DFT results

| Compound | Space group | Case | Method | Phonon thermal conductivity in the a direction inside one 100 nm grain [W/m-K] | Grain-interior phonon thermal conductivity parallel to b at 100 nm grain size [W/m-K] | Intragrain lattice thermal conductivity along c for a grain size of 100 nm [W/m-K] |
|---|---|---|---|---|---|---|
| Ga5O7(OH) | P63mc | at 300 K | r2SCAN | 4.9 | 4.9 | 3.6 |
| Ca3 S8 Sr3 Ti1 | #166 | at 600 kelvin | r²SCAN+rVV10 | 1.5 | 1.5 | 1.6 |
| As2 Co1 O6 | #162 | at 600 kelvin | r²SCAN+U | 8.2 | 8.2 | 4.2 |
| Hf2 Pd4 Sb4 Zr1 | #121 | at 600 kelvin | r2SCAN | 2.4 | 2.4 | 2.0 |
| MgAl3SiO6(BO3) | Pnma | at 600 K | r2SCAN | 3.2 | 5.8 | 4.6 |
| C1 Cl1 La1 N2 | #11 | at 300 kelvin | r2SCAN | 3.1 | 3.2 | 2.0 |
| orthorhombic dysprosium chromite | - | at 300 kelvin | r²SCAN+U | 5.3 | 5.1 | 4.9 |
| Ge1 O4 Ti1 | #65 | at 600 kelvin | r2SCAN | 4.6 | 6.1 | 10 |
| Li1 O6 Os1 Sr3 | #167 | at 300 kelvin | r2SCAN | 2.4 | 2.4 | 2.7 |
| orthorhombic BaSi2 | Pnma | at 600 K | r2SCAN | 0.57 | 0.68 | 0.63 |
| Ca2 Mg1 Sb2 | #36 | at 600 kelvin | r²SCAN+rVV10 | 0.94 | 0.63 | 0.65 |
| Ca3Cu2Zn2As4 | P-3m1 | at 300 K | r2SCAN | 3.5 | 3.5 | 1.2 |